Simulation summary

When 2H-WSe2 (P63/mmc) with 6.25% of the Se atoms replaced by Br (2.0×10²¹ cm⁻³) (layered bulk, neutral dopants in a periodic supercell, undoped r2SCAN+rVV10 lattice parameters, without SOC) is calculated with HSE06 on r²SCAN+rVV10 geometries (remark: not checked against measurements), the shift of the valence band maximum on doping, referenced to the host atomic cores is -0.083 eV, the Bloch spectral weight of the VB edge is 96 %, the percentage contribution of bromine to the valence band maximum (VBM) is 0.4 %, the ΔE_C on doping (host-core aligned) is -0.291 eV, the band-unfolding weight of the CBM state is 82 % and the Br-projected weight of the conduction-band edge is 3.8 %.